Within OFR2, C40 tantalum digermanide is found to have a formation energy from the elements of -0.21 eV per atom. Within LDA, Co2 Ga1 Ge1 (space group Fm-3m, No. 225) is found to have a formation energy from the elements of -0.18 eV per atom. Within optB86b-vdW, In1 S1 Te1 Y1 (space group R3m, No. 160) is found to have a formation energy from the elements of -1.26 eV per atom. Zr6AlSn (space group P4/mmm) was studied in r²SCAN, where its formation energy from the elements equals -0.36 eV per atom. C4 Mn2 Mo1 Si1 (space group P3m1, No. 156) was studied in mBEEF, where its formation energy from the elements equals 0.32 eV per atom. Pd1 Y3 Zn2 (space group P-3m1, No. 164) was studied in HSE06, where its formation energy from the elements equals -0.61 eV per atom. Within TM, Ge3S2Se (space group C2/c) (remark: doubtful: it includes the strain energy of another functional's geometry) is found to have a formation energy from the elements of -0.21 eV per atom. Cu2 Ni1 Sn2 (space group P-6m2, No. 187) was studied in SOGGA, where its formation energy from the elements equals -0.18 eV per atom. Within PBEsol, Cs1 La1 Se2 (space group R-3m, No. 166) is found to have a formation energy from the elements of -1.79 eV per atom. Ge2 Pb1 Si2 Sn1 (space group P-1, No. 2) was studied in LAK (remark: doubtful: it includes the strain energy of another functional's geometry), where its formation energy from the elements equals 0.21 eV per atom. Ag1 Pd5 Te1 (space group P4/mmm, No. 123) was studied in PBEsol, where its formation energy from the elements equals -0.17 eV per atom. Within AM05, F6 Na1 Rh1 (space group R-3, No. 148) is found to have a formation energy from the elements of -1.86 eV per atom. ordered Mg0.25Cd0.75Te (space group I-42m, No. 121) was studied in LAK, where its formation energy from the elements equals -0.71 eV per atom. Within RPA@r2SCAN, Al1 Bi1 Mg2 O6 (space group R3, No. 146) is found to have a formation energy from the elements of -2.39 eV per atom. Within PBEsol, Ba2 Cd1 In1 (space group Fm-3m, No. 225) is found to have a formation energy from the elements of -0.38 eV per atom. C5 Mo2 Si2 Ti1 (space group R3m, No. 160) was studied in HSE06, where its formation energy from the elements equals 0.11 eV per atom.